GGA-PBE run on InSc2YN4 (I-4m2, #119) (remark: without LO-TO splitting) finished: highest zone-center phonon = 493 cm⁻¹